[vdW-DF-C09] Hf1 N4 Sr2 Zr1 (space group C2/m), +1.5% uniaxial deformation along [100] (remark: doubtful: the gap is so narrow that the bands may be crossed or inverted): calculated electronic band gap = 0.12 eV
[PBEsol] Hf2 O8 Ti1 Zr1 (space group Pm), +0.8% uniaxial deformation along [010]: calculated electronic band gap = 3.03 eV
[rev-vdW-DF2] O4 Ti1 W1 (space group I-4m2), in the unit cell of NbWO4: calculated electronic band gap = 0.00 eV
[PBEsol] Hg1 P2 Rb4 (space group R-3m), in the unit cell of K4HgP2: calculated electronic band gap = 0.95 eV
[PBE+SOC] Hf1 Mo2 W2 Zr1 (space group Imm2), ε_biax = +1.5% in the (001) plane: calculated electronic band gap = 0.00 eV
[PBEsol] AlB7P8 (space group Imm2): calculated electronic band gap = 0.46 eV
[PBEsol] Mo1 Nb1 Se4, two-dimensional structure, under an in-plane biaxial strain of +1.6%: calculated electronic band gap = 0.00 eV
[WC] Ga1 In2 P3 (space group Cm), ordered Cm structure: calculated electronic band gap = 0.81 eV